With r2SCAN meta-GGA, we obtain for Co3Ni2S8 [P6_3mc] a K of 106 GPa.
Calculations on Na2Y(CO3)2(OH) [C2/c] with r2SCAN+rVV10 yield a K of 51.2 GPa.
With r2SCAN meta-GGA, we obtain for V2ScAgO7 [C2] a K of 90.9 GPa.
With r2SCAN+rVV10, we obtain for AlLa4SbN [Cmcm] a K of 59.4 GPa.
With r2SCAN meta-GGA, we obtain for Ca2Bi2O5 [P21/c] a K of 47.4 GPa.
Calculations on Rh3Ba8S [R-3m] with r2SCAN+rVV10 yield a K of 11.1 GPa.
With r2SCAN meta-GGA, we obtain for Hg2P3Br [Pbcn] a K of 49.5 GPa.
Calculations on NASICON-type Zr2Na4Si3O12 with r2SCAN meta-GGA yield a K of 96.3 GPa.
With r2SCAN meta-GGA, we obtain for ScZrP [Pnma] a K of 121 GPa.
Calculations on Bi10Sr11 [I4/mmm] with r2SCAN+rVV10 yield a K of 35.0 GPa.
With r2SCAN meta-GGA, we obtain for Ag2HgSiSeS3 [Cm] a K of 52.7 GPa.
Calculations on Ba3As2O [Pbam] with r2SCAN+rVV10 yield a K of 38.5 GPa.
Calculations on Sn3Ba7O2 [Cmmm] with r2SCAN meta-GGA yield a K of 34.4 GPa.
Calculations on AgLa4Te2Se [P2/m] with r2SCAN+rVV10 yield a K of 59.5 GPa.
With r2SCAN meta-GGA, we obtain for WSrO4 [Cmc2_1] a K of 98.1 GPa. In experiments on WSrO4 (I41/a), the bulk modulus is 64 GPa.
With r2SCAN meta-GGA, we obtain for Na3B6O10Cl [P2_12_12_1] a K of 38.0 GPa.
With r2SCAN+rVV10, we obtain for MgCaCs2As2 [P-4m2] a K of 25.1 GPa.
With r2SCAN+rVV10, we obtain for SmOBr [P4/nmm] a K of 20.2 GPa.
Calculations on Ta3Nb4Co6 [R-3m] with r2SCAN meta-GGA yield a K of 161 GPa.
Calculations on CrV7 [I4/mmm] with r2SCAN meta-GGA yield a K of 164 GPa.
Calculations on TiAs2O7 [C2/c] with r2SCAN meta-GGA yield a K of 87.8 GPa.
With r2SCAN meta-GGA, we obtain for YGeF7 [P2_1] a K of 50.7 GPa.
With r2SCAN+rVV10, we obtain for NaBa3N [P63/mmc] a K of 11.8 GPa.
Calculations on AuCu2La5 [I4/mcm] with r2SCAN meta-GGA yield a K of 45.8 GPa.
Calculations on AuNa2RbO2 [Pnnm] with r2SCAN meta-GGA yield a K of 32.4 GPa.
With r2SCAN+rVV10, we obtain for 2H-NbSe2 a K of 34.0 GPa. Experimentally, it has a bulk modulus of 41 GPa.
Calculations on AuIr3La2As4 [P-4m2] with r2SCAN meta-GGA yield a K of 144 GPa.
With r2SCAN meta-GGA, we obtain for BiB3S6 [P1] a K of 45.3 GPa.
Calculations on La6O8Se [R-3] with r2SCAN meta-GGA yield a K of 53.4 GPa.
With r2SCAN+rVV10, we obtain for HfGa2F6 [P-3m1] a K of 17.5 GPa.
With r2SCAN meta-GGA, we obtain for Li2BeH4 [P21/c] a K of 28.4 GPa.
Calculations on ZrMgSc6 [P4/mmm] with r2SCAN meta-GGA yield a K of 53.2 GPa.